## InGa5BAs7 (#160)
DFT (r2SCAN) results
atomic volume: 22.3 Å3/atom

## Au-Ag-In-Sn compound Au2AgIn2Sn (#115), -0.75% biaxial strain in the (001) plane
rMS-RPBEl results
remark: doubtful
strain energy: 0.343 meV per atom

## VSnTaS6 (vanadium tin tantalum sulfide) (#156)
r2SCAN+rVV10 results
density ρ: 4.984 g cm⁻³
average nearest-neighbor distance: 2.467 Å
cell length a: 3.451 Å
lattice constant c: 17.54 Å
mean V-site bond distance (CN = 6): 2.404 Å

## CuInAl3GaO8 (#160)
MACE-MPA-0 (machine-learned potential) results
isotropic shear modulus μ (Hill approximation): 67.40 GPa
Hill-averaged Young's modulus: 178.8 GPa
highest Γ-point phonon frequency of the simulation cell: 720.0 1/cm
energy of mixing ΔE_mix (reference states: CuInAl4O8 and CuInGa4O8, both in space group F-43m): 2.960 meV per atom
isotropic Poisson ratio (VRH): 0.326
longitudinal wave velocity of the polycrystalline aggregate: 7.114 km s⁻¹